Simulation summary

Task: estimate the mBEEF result for Y2SbTe (space group R3m).
Answer: near-Fermi-level density of states (DOS, window half-width ≈ 0.2 eV) 0.591 states/eV per atom and Fermi-surface average of vF 3.578 10⁵ m/s

Task: estimate the OFR2 result for Cu4ScMg (space group F-43m) (-1% uniaxial strain along [111]).
Answer: near-Fermi-level density of states (DOS, window half-width ≈ 0.2 eV) 0.514 states/eV per atom, strain energy per atom 0.776 meV per atom and tension-positive uniaxial stress -1.959 GPa

Task: estimate the r²SCAN result for Cu3V (space group Pm-3m).
Answer: near-Fermi-level density of states (DOS, window half-width ≈ 0.2 eV) 0.531 states/eV per atom, Fermi-surface average of vF 4.014 10⁵ m/s, near-EF spin polarization -7.15 % and maximum local spin moment 2.373 μB

Task: estimate the HSE06 result for Sn2Co2LaB (space group P4/mmm) (on the lattice of LaCo2Ga2B).
Answer: near-Fermi-level density of states (DOS, window half-width ≈ 0.2 eV) 0.235 states/eV per atom, near-EF spin polarization -1.56 % and maximum local spin moment 1.098 μB

Task: estimate the r²SCAN result for Pd3Ge (space group Pm-3m).
Answer: near-Fermi-level density of states (DOS, window half-width ≈ 0.2 eV) 0.292 states/eV per atom and Fermi-surface average of vF 2.289 10⁵ m/s

Q: What does TASK give for BiZnCu (space group F-43m)?
A: The near-Fermi-level density of states (DOS, window half-width ≈ 0.2 eV) is 0.267 states/eV per atom and the Fermi-surface average of vF is 11.22 10⁵ m/s.

Q: What does HSE06 give for GaAu6Hf (space group P4/mmm)?
A: The near-Fermi-level density of states (DOS, window half-width ≈ 0.2 eV) is 0.284 states/eV per atom.

Task: estimate the HSE06 result for Ru3NbSi4 (space group R3).
Answer: near-Fermi-level density of states (DOS, window half-width ≈ 0.2 eV) 0.429 states/eV per atom, Hill shear modulus 102.7 GPa, Hill Young's modulus EH 267.6 GPa, elastic constant C11 383.8 GPa, elastic constant C12 152.2 GPa and elastic constant C13 128.6 GPa

Task: estimate the r²SCAN result for MgTi (space group P4/nmm) (remark: doubtful).
Answer: near-Fermi-level density of states (DOS, window half-width ≈ 0.2 eV) 0.524 states/eV per atom and Fermi-surface average of vF 2.980 10⁵ m/s

Q: What does r2SCAN+rVV10 give for CuAl3 (space group Pm-3m) (on the lattice of TiAl3)?
A: The near-Fermi-level density of states (DOS, window half-width ≈ 0.2 eV) is 0.346 states/eV per atom, the Fermi-surface average of vF is 12.64 10⁵ m/s, the polarization-averaged intraband plasma energy is 10.59 eV and the direction-averaged ρλ is 6.230 10⁻¹⁶ Ω m².

Q: What does AM05+SOC give for Mn2BiS (space group R-3m)?
A: The near-Fermi-level density of states (DOS, window half-width ≈ 0.2 eV) is 0.558 states/eV per atom, the maximum local spin moment is 3.972 μB and the magnitude of the largest atomic orbital magnetic moment is 0.044 μB.

Q: What does LDA give for Cu4TiAgPt4 (space group Pmmm) (at 10 GPa)?
A: The near-Fermi-level density of states (DOS, window half-width ≈ 0.2 eV) is 0.496 states/eV per atom.

Task: estimate the r²SCAN result for BaPtAuIn (space group R3m).
Answer: near-Fermi-level density of states (DOS, window half-width ≈ 0.2 eV) 0.464 states/eV per atom, Fermi-surface average of vF 6.631 10⁵ m/s, polarization-averaged intraband plasma energy 5.036 eV, in-plane Drude plasma frequency 5.887 eV, c-axis unscreened plasma energy 2.600 eV and direction-averaged ρλ 16.18 10⁻¹⁶ Ω m²

Task: estimate the PBEsol result for α′-Ag3In (space group Pm-3m) (+1.12% shear strain between [001] and [110]).
Answer: near-Fermi-level density of states (DOS, window half-width ≈ 0.2 eV) 0.295 states/eV per atom, Fermi-surface average of vF 12.21 10⁵ m/s, strain energy per atom -0.008 meV per atom and shear stress component 0.170 GPa

Task: estimate the optB88-vdW result for TiZrTaSe6 (space group P3m1) (+1.5% biaxial strain in the (0001) plane).
Answer: near-Fermi-level density of states (DOS, window half-width ≈ 0.2 eV) 0.414 states/eV per atom

Q: What does EV93 give for CrLa2CaO6 (space group R-3)?
A: The near-Fermi-level density of states (DOS, window half-width ≈ 0.2 eV) is 0.601 states/eV per atom, the near-EF spin polarization is 100 % and the maximum local spin moment is 1.969 μB.

Q: What does r²SCAN give for HfTe (space group P-6m2)?
A: The near-Fermi-level density of states (DOS, window half-width ≈ 0.2 eV) is 0.112 states/eV per atom.

Q: What does r²SCAN give for HfNi2Si2 (space group I4/mmm) (-2% uniaxial strain along [001])?
A: The near-Fermi-level density of states (DOS, window half-width ≈ 0.2 eV) is 0.460 states/eV per atom, the polarization-averaged intraband plasma energy is 5.595 eV, the in-plane Drude plasma frequency is 4.925 eV, the c-axis unscreened plasma energy is 6.736 eV, the direction-averaged ρλ is 9.625 10⁻¹⁶ Ω m² and the bulk resistivity × MFP, basal plane is 11.61 10⁻¹⁶ Ω m².

Task: estimate the PBEsol result for InAg (space group Amm2) (remark: doubtful).
Answer: near-Fermi-level density of states (DOS, window half-width ≈ 0.2 eV) 0.363 states/eV per atom

Task: estimate the vdW-DF3-opt1 result for InGa2PBi2 (space group I-4m2).
Answer: near-Fermi-level density of states (DOS, window half-width ≈ 0.2 eV) 0.161 states/eV per atom

Q: What does r2SCAN-L give for Mo3HfC4 (space group Cmmm) (on the lattice of HfTa3C4)?
A: The near-Fermi-level density of states (DOS, window half-width ≈ 0.2 eV) is 0.611 states/eV per atom.

Task: estimate the BEEF-vdW result for IrSrGe2 (space group R-3m) (on the lattice of SrNiGe2).
Answer: near-Fermi-level density of states (DOS, window half-width ≈ 0.2 eV) 0.508 states/eV per atom and Fermi-surface average of vF 4.633 10⁵ m/s

Task: estimate the r²SCAN result for Mg2NiN2 (space group C2/m).
Answer: near-Fermi-level density of states (DOS, window half-width ≈ 0.2 eV) 0.133 states/eV per atom

Task: estimate the r2SCAN-L result for Mo2NiGa (space group F-43m) (on the lattice of Fe2NiGa).
Answer: near-Fermi-level density of states (DOS, window half-width ≈ 0.2 eV) 0.840 states/eV per atom, Fermi-surface average of vF 2.819 10⁵ m/s, near-EF spin polarization 6.47 % and maximum local spin moment 0.254 μB